First-principles data

ωB97X-D3(BJ) run on gaseous MoO2Cl(NEtMe)⁻, doublet, anion of: chloro(ethylmethylamido)dioxomolybdenum finished: θ(N–Mo–O) = 108 degrees, O–Mo–O angle = 117 degrees